Computed values

## calcium lead selenide CaPbSe2 (R-3m, No. 166)
r2SCAN+rVV10 results
formation enthalpy: -1.5 eV/atom

## Ba2Sr4PbFe4O10Br6 (P-4m2)
r2SCAN+U results
formation enthalpy: -2.3 eV/atom

## Cs4Ga2GeHgTe8 (Cc, No. 9)
r²SCAN results
formation enthalpy: -0.8 eV/atom

## simple cubic BaBiO3
r²SCAN results
formation enthalpy: -2.0 eV/atom

## Zr6C5N (C2/m)
r²SCAN results
formation enthalpy: -1.2 eV/atom

## Sm4Si2O7Te3 (I41/amd)
r2SCANh results
formation enthalpy: -2.9 eV/atom

## Li2NbN2 (P-3m1)
r2SCAN+D4 results
formation enthalpy: -1.0 eV/atom

## Pd3Zn4 intermetallic (I4/mmm, No. 139)
r²SCAN results
formation enthalpy: -0.5 eV/atom

## holmium ruthenium boride HoRu3B2 (P6/mmm, No. 191)
r²SCAN results
formation enthalpy: -0.5 eV/atom

## scandium silver arsenide ScAg8As (Cmcm, No. 63)
r²SCAN results
formation enthalpy: -0.2 eV/atom

## ZrNb7 intermetallic (P4/mmm, No. 123)
r²SCAN results
formation enthalpy: 0.0 eV/atom

## CaGa2O4 (Pnma)
r²SCAN results
formation enthalpy: -2.4 eV/atom

## lanthanum indium sulfide La4InS3 (Pm-3m, No. 221)
r²SCAN results
formation enthalpy: -1.9 eV/atom

## BeN4P2 (P21/m, No. 11)
r²SCAN results
formation enthalpy: -0.7 eV/atom

## Pb3Sn intermetallic (Pm-3m, No. 221)
r2SCAN+rVV10 results
formation enthalpy: 0.1 eV/atom

## CdCu2GeSe2Te2 (C2, No. 5)
HSE06+D3 results
formation enthalpy: -0.3 eV/atom